Calculated properties

compound	symmetry	system	theory	remark	result
orthorhombic SrCaMgAsSb	Cmc2_1	-	LDA	-	directional harmonic mean hole mass ⟨1/m_h*⟩⁻¹ 0.508 m0
tetragonal Rb2CdF4	I4/mmm	-	GGA-PBEsol	-	directional harmonic mean hole mass ⟨1/m_h*⟩⁻¹ 0.989 m0; polycrystalline shear modulus in the Voigt-Reuss-Hill approximation 16.56 GPa; E_VRH 43.79 GPa; C11 78.31 GPa; C12 17.66 GPa
3R-Lu2CCl2	-	-	r2SCAN+D3(BJ)	doubtful	directional harmonic mean hole mass ⟨1/m_h*⟩⁻¹ 0.980 m0
monoclinic Pb4Cd3Te3Se4	Cm	-	MS-B86bl	doubtful: the gap is so narrow that the bands may be inverted	directional harmonic mean hole mass ⟨1/m_h*⟩⁻¹ 0.202 m0
CaYAgS3	P21/m	-	LDA	-	directional harmonic mean hole mass ⟨1/m_h*⟩⁻¹ 0.486 m0
monoclinic Cu2ZnGa2Se4S	Cm	-	r²SCAN	-	directional harmonic mean hole mass ⟨1/m_h*⟩⁻¹ 0.586 m0; optical transition energy (median) 4.838 eV; ΔH_mix relative to Cu2ZnGa2S5 (Cm) and Cu2ZnGa2Se5 (Cm) 7.711 meV atom⁻¹
monoclinic MgSnGeO3	Cm	-	LDA	-	directional harmonic mean hole mass ⟨1/m_h*⟩⁻¹ 1.345 m0
Rb2CaZn2Se4	C2/m	-	BEEF-vdW	doubtful	directional harmonic mean hole mass ⟨1/m_h*⟩⁻¹ 0.868 m0
orthorhombic K2VCl3F	Immm	-	LDA+U	not the ground state	directional harmonic mean hole mass ⟨1/m_h*⟩⁻¹ 2.452 m0; highest spin moment of any atom 2.788 Bohr magnetons
monoclinic Mg2Cd2TeS3	Cm	-	GGA-PBEsol	doubtful	directional harmonic mean hole mass ⟨1/m_h*⟩⁻¹ 0.405 m0
orthorhombic Cd2HgSeTe2	Cmc2_1	-	r²SCAN	-	directional harmonic mean hole mass ⟨1/m_h*⟩⁻¹ 0.184 m0
monoclinic SrPO3F	P2_1/c	-	r2SCAN+D3(BJ)-ATM	-	directional harmonic mean hole mass ⟨1/m_h*⟩⁻¹ 6.303 m0
triclinic La4YAl3O12	P-1	-	r²SCAN	doubtful	directional harmonic mean hole mass ⟨1/m_h*⟩⁻¹ 1.132 m0
CsKI2O6	Pm	-	r²SCAN	-	directional harmonic mean hole mass ⟨1/m_h*⟩⁻¹ 0.790 m0; polycrystalline shear modulus in the Voigt-Reuss-Hill approximation 13.83 GPa; E_VRH 35.09 GPa; ν (Hill average) 0.268; polycrystalline P-wave velocity 3.101 km s⁻¹; v_t (polycrystal) 1.745 km s⁻¹
tetragonal RbMgP	P4/nmm	-	GGA-PBEsol	-	directional harmonic mean hole mass ⟨1/m_h*⟩⁻¹ 0.705 m0
triclinic InAlS2	P-1	-	r²SCAN	doubtful	directional harmonic mean hole mass ⟨1/m_h*⟩⁻¹ 0.310 m0
cubic Cd4TeSe3	P-43m	-	r²SCAN	-	directional harmonic mean hole mass ⟨1/m_h*⟩⁻¹ 0.215 m0; maximum zone-centre phonon frequency ω_max of the modelled cell 174.6 cm^-1; ΔH_mix relative to CdSe (F-43m) and CdTe (F-43m) 11.39 meV atom⁻¹
monoclinic Pb2CdO2I2	C2/m	-	r²SCAN	-	directional harmonic mean hole mass ⟨1/m_h*⟩⁻¹ 1.079 m0
orthorhombic SrScAgSSe2	Cmcm	-	GGA-PBEsol	-	directional harmonic mean hole mass ⟨1/m_h*⟩⁻¹ 0.368 m0; polycrystalline shear modulus in the Voigt-Reuss-Hill approximation 32.18 GPa; E_VRH 81.70 GPa; ν (Hill average) 0.269; polycrystalline P-wave velocity 4.344 km s⁻¹
cubic RbCaH3	Pm-3m	-	HSEsol	-	directional harmonic mean hole mass ⟨1/m_h*⟩⁻¹ 1.443 m0; polycrystalline shear modulus in the Voigt-Reuss-Hill approximation 20.86 GPa; E_VRH 49.61 GPa; C11 57.96 GPa; C12 10.90 GPa; C44 19.25 GPa
orthorhombic Rb2PdBrCl2I	Amm2	-	LAK	doubtful	directional harmonic mean hole mass ⟨1/m_h*⟩⁻¹ 1.764 m0
monoclinic Rb4K4Ag4AsP3	Cm	-	GAM	-	directional harmonic mean hole mass ⟨1/m_h*⟩⁻¹ 2.507 m0
cubic LiZrPtGa	F-43m	-	r2SCAN+rVV10	doubtful	directional harmonic mean hole mass ⟨1/m_h*⟩⁻¹ 0.720 m0
tetragonal ScCuOS	P4/nmm	-	GGA-PBEsol	-	directional harmonic mean hole mass ⟨1/m_h*⟩⁻¹ 0.718 m0; polycrystalline shear modulus in the Voigt-Reuss-Hill approximation 34.96 GPa; E_VRH 94.92 GPa; C11 217.3 GPa; C12 77.94 GPa
Sc2AlN3	I4/mmm	-	r²SCAN	-	directional harmonic mean hole mass ⟨1/m_h*⟩⁻¹ 0.357 m0; polycrystalline shear modulus in the Voigt-Reuss-Hill approximation 170.5 GPa; E_VRH 406.0 GPa; C11 455.1 GPa; C12 56.72 GPa; C13 134.9 GPa
orthorhombic Ba3CaTe3Se	Amm2	-	GGA-PBEsol	-	directional harmonic mean hole mass ⟨1/m_h*⟩⁻¹ 0.361 m0; ΔH_mix relative to Ba3CaSe4 (Cmmm) and Ba3CaTe4 (Cmmm) 21.35 meV atom⁻¹
monoclinic WSSe	Pm	2D form, 1 ML	r2SCAN+D3(BJ)	-	directional harmonic mean hole mass ⟨1/m_h*⟩⁻¹ 0.413 m0
pyrochlore In2Si2O7	-	-	GGA-PBEsol	-	directional harmonic mean hole mass ⟨1/m_h*⟩⁻¹ 1.605 m0; polycrystalline shear modulus in the Voigt-Reuss-Hill approximation 102.7 GPa; E_VRH 270.7 GPa; C11 438.0 GPa; C12 152.7 GPa; C44 82.25 GPa
tetragonal Cu3Al3SiSe8	P-4	-	GGA-PBEsol	-	directional harmonic mean hole mass ⟨1/m_h*⟩⁻¹ 0.528 m0
rhombohedral NaLi2Rh3S6	R-3	-	HSE12s	-	directional harmonic mean hole mass ⟨1/m_h*⟩⁻¹ 1.683 m0; polycrystalline shear modulus in the Voigt-Reuss-Hill approximation 41.30 GPa; E_VRH 105.3 GPa; maximum zone-centre phonon frequency ω_max of the modelled cell 367.1 cm^-1; ΔH_mix relative to LiRhS2 (P-3m1) and NaRhS2 (P-3m1) 14.54 meV atom⁻¹; ν (Hill average) 0.275
orthorhombic Ga2PAs	Pmc2_1	-	HSE	-	directional harmonic mean hole mass ⟨1/m_h*⟩⁻¹ 0.230 m0
MgCu2Se2	R-3m	-	MVS	-	directional harmonic mean hole mass ⟨1/m_h*⟩⁻¹ 0.618 m0